Simulation summary

r²SCAN, against HSE06's band edges gives interstitial Ga in Ag2CuPSe4 (I-4) a defect's deepest level, from the nearer band edge of 0.23 eV. r²SCAN predicts that a (10-10)-oriented surface of hexagonal Al3DyC3 (P6_3/mmc, no. 194) (remark: 4f levels left out) has an ionization energy of 3.87 eV.